orthorhombic AuCoGeSi (100) surface [No. 31], 7.1 Å thick by PBEsol => work function Φ 4.8 eV
hexagonal AlNiY (10-10) surface [No. 189], 12.1 Å thick by WC => work function Φ 2.5 eV
D019 SnTi3 (0001) surface, 9.4 Å thick by PBEsol => work function Φ 4.4 eV
HfZr [R-3m], (10-10) surface, 4.5 Å film by PBE => work function Φ 3.3 eV
orthorhombic NiRu5 (100) surface [No. 31], 4.1 Å thick by PBE => work function Φ 4.4 eV
tetragonal Ga4Sr (100) surface [No. 139], 8.8 Å thick by PBE => work function Φ 3.7 eV
MoTaSe3S, 2D sheet by r²SCAN+rVV10 (remark: doubtful) => work function Φ 5.7 eV
W2V, (001)-cut slab, ~13 Å thick ({110} of the parent cubic lattice), outermost W replaced by Mo by LDA => work function Φ 4.8 eV
cubic PbCdNa2 (110) surface [No. 216], 8.0 Å thick by r²SCAN+SOC => work function Φ 3.1 eV
L11 PtCo [R-3m], (11-20) surface, 8.1 Å film by PBE => work function Φ 4.9 eV
PdTeSe [C2/m], (001) surface, 17.3 Å film by LDA => work function Φ 5.0 eV
dihafnium silicide, (101)-cut slab, ≈10-Å-thick layer by PW91+SOC => work function Φ 3.5 eV
monoclinic tantalum diarsenide (110) surface [No. 12], 9.5 Å thick by rSCAN => work function Φ 5.2 eV
orthorhombic Ta2HfC3 (001) surface [No. 71], 4.8 Å thick by r2SCAN => work function Φ 4.2 eV
tetragonal CoSc2 (101) surface [No. 140], 8.4 Å thick by r2SCAN => work function Φ 3.5 eV
TaNbTc2, (110) film, about 9 Å thick, with Hf for the outermost Ta by PBE => work function Φ 4.4 eV
cobalt disilicide, (111)-cut slab, about 9 Å thick, with tungsten in place of the outermost silicon by PBEsol => work function Φ 4.4 eV
B20 chromium monosilicide (001) surface, 4.5 Å thick by r2SCAN (remark: doubtful) => work function Φ 4.6 eV; vs experiment: CrSi (P213): work function 3.47 eV (298 K)
orthorhombic Cu2CoTi (110) surface [No. 47], 4.3 Å thick by PBE => work function Φ 4.5 eV
orthorhombic CrCS (100) surface [No. 31], 7.2 Å thick by WC (remark: doubtful: the cell's symmetry or starting geometry may have kept it from a lower structure) => work function Φ 4.9 eV
monoclinic rhodium monosilicide (001) surface [No. 14], 7.7 Å thick by RPBE => work function Φ 4.5 eV
monoclinic NiCoSi4 (001) surface [No. 12], 19.3 Å thick by r2SCAN => work function Φ 5.1 eV
theta-tantalum mononitride (11-20) surface [No. 187], 8.8 Å thick by PBE => work function Φ 4.4 eV; vs experiment: TaN (phase not stated): work function 4.3 eV (film, approximate, gate metal)
orthorhombic chromium diiodide [No. 36], 2D sheet, 4 monolayers by PBE+D3(BJ) => work function Φ 4.4 eV